| formula | symmetry | theory | ρ_calc [g cm⁻³] | signed distance to the hull of all other phases (positive above) [meV per atom] | atomisation energy per atom [eV atom⁻¹] | total DOS at the Fermi energy [per eV per atom] |
|---|---|---|---|---|---|---|
| Ni3O4 | Fd-3m | DFT-PBE | 5.87 | -15 | 4.63 | 0.55 |
| Ca2Pd2Ge | Fdd2 | DFT-r2SCAN | 5.67 | -22 | 4.07 | 0.23 |